formula; system; theory; remark; result
adatom of oxygen on the TiSi(210) surface terminated by a mixed silicon–titanium layer; axes b < c < a, 1.0 O atoms/nm², most stable site; rev-vdW-DF2; -; "height of O above the clean surface's top atoms 0.64 Å; distance from O to the nearest Si 1.73 Å; distance from O to the nearest Ti 2.00 Å; Bader charge of O -1.41 e"
interstitial O atom beneath the Ru(10-11) surface; the most weakly bound atom of an adsorbed layer of 15.1 O atoms/nm² (10 per cell), with the others left on the surface, most stable site up to 2.15 Å deep; rev-vdW-DF2; -; "height of O above the clean surface's top atoms -0.97 Å; distance from O to the nearest Ru 1.92 Å; distance from O to the nearest other O of the layer 2.40 Å; Bader charge of O -0.95 e"
Si/Ti-terminated Ti5Si3(0001) with O in a subsurface interstitial position; the most weakly bound atom of an adsorbed layer of 4.2 O atoms/nm² (2 per cell), with the others left on the surface, most stable site 2.15 to 4.3 Å deep; rev-vdW-DF2; run without spin, though it may be magnetic; "height of O above the clean surface's top atoms -3.86 Å; distance from O to the nearest Ti 2.16 Å; distance from O to the nearest other O of the layer 4.61 Å; Bader charge of O -1.38 e"
transition state for O penetration into the Si-terminated ZrSi2(021) surface; axes c < a < b, 1.6 O atoms/nm², between its most stable site up to 2.58 Å deep and that 2.58 to 5.16 Å deep; rev-vdW-DF2; -; "height of O above the clean surface's top atoms -3.48 Å; distance from O to the nearest Si 1.67 Å; distance from O to the nearest Zr 2.08 Å; Bader charge of O -1.56 e"
the transition state for diffusion of O into the Si-terminated IrSi(011) surface; axes b < a < c, the most weakly bound atom of an adsorbed layer of 5.1 O atoms/nm² (4 per cell), with the others left on the surface, between its most stable site on the surface and that up to 2.15 Å deep; rev-vdW-DF2; "the layer reconstructs the surface, and other reconstructions may be lower; a whole plane shifted sideways, so it may depend on the slab's size; the saddle leads to a state with another adatom moved"; "height of O above the clean surface's top atoms -1.30 Å; distance from O to the nearest Si 1.73 Å; distance from O to the nearest Ir 2.14 Å; distance from O to the nearest other O of the layer 2.78 Å"
interstitial O in the subsurface region of the N-terminated ε-TaN (10-11) surface; the most weakly bound atom of an adsorbed layer of 9.5 O atoms/nm² (8 per cell), with the others left on the surface, most stable site 2.15 to 4.3 Å deep; rev-vdW-DF2; "the layer reconstructs the surface, and other reconstructions may be lower; a whole plane shifted sideways, so it may depend on the slab's size; metastable, as a structure with a displaced host atom lies lower"; "height of O above the clean surface's top atoms -3.81 Å; distance from O to the nearest Ta 2.02 Å; distance from O to the nearest N 2.38 Å; distance from O to the nearest other O of the layer 4.47 Å; Bader charge of O -1.19 e"